Computed values

crystal  space group  case  method  remark  IP [eV]
Bi2Sb4SeTe8  Cm  sheet, 2 layers  HSE06+D3  doubtful  5.02
YNiO3  Pnma  (001) surface, 5.1 Å film  DFT (LDA)  -  5.75
ILaTl  -  La-site Sc (Sc_La) in a sheet, on 1 of 8 sublattice sites  DFT-HSE06  doubtful  4.18
InGa2Al2P5  I-4m2  (100) surface, 7.8 Å film  DFT (LDA)  -  5.48
(110)-oriented tetragonal BC3Sc3 surface  P4/mmm  4.7 Å slab  DFT-HSE06  -  3.77
(110)-oriented triclinic O3TiZn surface  P-1  11.7 Å slab  DFT-HSE06  -  7.10
(11-20)-oriented rhombohedral HInKSb surface  R3m  9.1 Å slab  DFT-PBEsol  -  4.05
(010)-oriented monoclinic BrClHTl surface  Cm  15.0 Å slab  DFT-PBEsol  -  6.10
(11-20)-oriented rhombohedral AlAsInSb surface  R3m  8.6 Å slab  DFT-HSE06  -  5.25
Hf2ZrTiSe8  C2/m  sheet, 1 layer  r²SCAN+D3(BJ)  -  5.78
(10-10)-oriented hexagonal S2TeZn3 surface  P63mc  6.8 Å slab  optPBE-vdW  -  4.82
(11-20)-oriented trigonal CaI6KSb surface  P312  7.8 Å slab  DFT-HSE06  -  6.88
Ca3HfZr2N6  C2/m  (100) surface, 14.1 Å film  DFT-HSE06  -  3.78
K2Na2HgAs2  R-3m  (0001) surface, 9.4 Å film  HSE03  -  2.31
(110)-oriented tetragonal C2Mg surface  P42/mnm  8.3 Å slab  DFT (LDA)  -  6.50
Al2MgSe4  -  Al-site In (In_Al) in a sheet, on 1 of 8 sublattice sites  DFT (LDA)  -  5.20